ωB97M-V//ωB97X-D3(BJ) run on SnH2Cl + Cl⁺ dissociation channel of isolated SnH2Cl2⁺ (remark: not checked against measurements) finished: dissociation energy at 0 K = 6.22 eV
ωB97M-V//ωB97X-D3(BJ) run on gas-phase dissociation BCl3(py)⁻ → BCl2(py)⁻ + Cl, py: pyridine (remark: not checked against measurements) finished: dissociation energy at 0 K = 4.27 eV
ωB97M-V//ωB97X-D3(BJ) run on the gas-phase dissociation Si(NMe2)(OMe)2⁻ → Si(NMe2)(OMe) + OCH3⁻ (remark: not checked against measurements) finished: dissociation energy at 0 K = 2.49 eV
ωB97M-V//ωB97X-D3(BJ) run on the gas-phase dissociation TiCl3(SMe)⁻ → TiCl3⁻ + SMe (remark: not checked against measurements; unsure, as CCSD(T) disagrees) finished: dissociation energy at 0 K = 3.11 eV
ωB97M-V//ωB97X-D3(BJ) run on gas-phase dissociation Hf(NHMe)(OMe)3⁻ → Hf(OMe)3 + NHMe⁻ (remark: not checked against measurements; the ion is at best metastable) finished: dissociation energy at 0 K = 3.14 eV
ωB97M-V//ωB97X-D3(BJ) run on gas-phase dissociation HfCp2Br2⁺ → HfCpBr2⁺ + Cp (remark: not checked against measurements) finished: dissociation energy at 0 K = 2.32 eV
ωB97M-V//ωB97X-D3(BJ) run on dissociation of GeH3(NH2)⁺ into GeH3⁺ and NH2 in the gas phase (remark: not checked against measurements) finished: dissociation energy at 0 K = 2.36 eV
ωB97M-V//ωB97X-D3(BJ) run on gas-phase dissociation SiEt(NMe2)⁻ → Si(NMe2)⁻ + C2H5 (remark: not checked against measurements; a ground state's spin is unsure; more diffuse functions might bind the anion more; the ion is at best metastable) finished: dissociation energy at 0 K = 2.71 eV
ωB97M-V//ωB97X-D3(BJ) run on the gas-phase dissociation ZnMe(hmds)⁺ → Zn(hmds) + CH3⁺, hmds: bis(trimethylsilyl)amido (remark: not checked against measurements) finished: dissociation energy at 0 K = 5.11 eV
ωB97M-V//ωB97X-D3(BJ) run on the gas-phase dissociation ZrEt4⁻ → ZrEt3⁻ + C2H5 (remark: not checked against measurements) finished: dissociation energy at 0 K = 2.63 eV
ωB97M-V//ωB97X-D3(BJ) run on the gas-phase dissociation PdCpF⁻ → PdCp + F⁻ (remark: not checked against measurements; a structure keeps a stray imaginary mode) finished: dissociation energy at 0 K = 2.39 eV
ωB97M-V//ωB97X-D3(BJ) run on gas-phase dissociation LaCl3(OMe2)⁻ → LaCl2(OMe2) + Cl⁻ (remark: not checked against measurements) finished: dissociation energy at 0 K = 2.60 eV
ωB97M-V//ωB97X-D3(BJ) run on the gas-phase dissociation GeMe3(O2CH)⁻ (in loosely held pieces) → GeMe3 + O2CH⁻ (remark: not checked against measurements; the ion is at best metastable) finished: dissociation energy at 0 K = 0.52 eV
ωB97M-V//ωB97X-D3(BJ) run on gas-phase dissociation AlMe2(tBu)⁻ → AlMe2⁻ + tBu (remark: not checked against measurements; the ion is at best metastable) finished: dissociation energy at 0 K = 2.10 eV
ωB97M-V//ωB97X-D3(BJ) run on gas-phase dissociation SiMe2Ph⁻ → SiMe2⁻ + Ph (remark: not checked against measurements) finished: dissociation energy at 0 K = 3.96 eV
ωB97M-V//ωB97X-D3(BJ) run on Cl loss from GaClBr⁺ to give GaBr⁺ in the gas phase (remark: not checked against measurements) finished: dissociation energy at 0 K = 3.66 eV
ωB97M-V//ωB97X-D3(BJ) run on the gas-phase dissociation PO2Cl⁺ → PO2⁺ + Cl (remark: not checked against measurements) finished: dissociation energy at 0 K = 2.25 eV
ωB97M-V//ωB97X-D3(BJ) run on the gas-phase dissociation AcOtBu⁺ → OtBu⁺ (rearranged) + CH3CO, parent molecule: tert-butyl acetate (remark: not checked against measurements) finished: dissociation energy at 0 K = 0.50 eV
ωB97M-V//ωB97X-D3(BJ) run on gas-phase dissociation SnCl4(SMe2)⁺ (in loosely held pieces) → SnCl4 + Me2S⁺ (remark: not checked against measurements) finished: dissociation energy at 0 K = 0.37 eV
ωB97M-V//ωB97X-D3(BJ) run on gas-phase dissociation CH2FCH=CH2⁻ (in loosely held pieces) → CH2FCCH2⁻ (as loosely held pieces) + H, parent molecule: 3-fluoropropene (remark: not checked against measurements; the ion is at best metastable) finished: dissociation energy at 0 K = 2.24 eV
ωB97M-V//ωB97X-D3(BJ) run on Cl loss from NF2Cl⁺ to give NF2⁺ in the gas phase (remark: not checked against measurements) finished: dissociation energy at 0 K = 1.87 eV
ωB97M-V//ωB97X-D3(BJ) run on gas-phase dissociation Si(O)MeCl⁻ → SiMeCl⁻ + O (remark: not checked against measurements) finished: dissociation energy at 0 K = 6.29 eV
ωB97M-V//ωB97X-D3(BJ) run on gas-phase dissociation WF5(OEt)⁻ → WF4(OEt)⁻ + F (remark: not checked against measurements) finished: dissociation energy at 0 K = 5.63 eV
ωB97M-V//ωB97X-D3(BJ) run on gas-phase dissociation ZrF4(PMe3)⁻ → ZrF3(PMe3) + F⁻ (remark: not checked against measurements; the ion is at best metastable; a dipole-bound anion wouldn't show in this basis) finished: dissociation energy at 0 K = 3.34 eV